DFT-r2SCAN predicts that enargite-type copper thiophosphate has a G of 39 GPa and a Young's modulus (Y) of 102 GPa. r²SCAN+rVV10, with HSE06's ε∞ predicts that K3GdI6 [C2] has a static dielectric constant κ of 4.9. DFT-r2SCAN predicts that kappa-CoMo4Hf9 has a ΔEf of -0.15 eV/atom. DFT-r2SCAN gives Zr8C3N2 [R-3m, No. 166] an intermediate-to-maximum principal plasma frequency ratio of 1, a solar-weighted absorptance of a planar surface of 47 %, a daylight transmittance at a film thickness of 10 nm of 33 %, a plasmonic quality factor −ε1/ε2 at 633 nm of 0.16, a reflectance at 633 nm of 54 % and a reflectivity difference ΔR between polarisations at λ = 633 nm of 4 points. strained cells' stresses (r²SCAN+rVV10) predicts that ordered Cd0.25Zn0.75O [P-43m, No. 215] has a longitudinal elastic modulus (AMSET input) of 181 GPa. DFT-r2SCAN gives a CuYAs2(102) slab [P4/nmm, No. 129] a work function of 3.96 eV. DFT-r2SCAN gives a dolomite-type BaSnB2O6(10-14) slab a γ_surf of 0.76 J m⁻². DFT-r2SCAN gives Ta2MgN3 [P6_3/mcm, No. 193] a mass density of 11.60 g/cm3, a signed distance to the hull of all other phases (positive above) of -64 meV/atom, a cohesive energy (E_coh) of 6.74 eV/atom and a density of states at the Fermi level of 0.00 per eV per atom.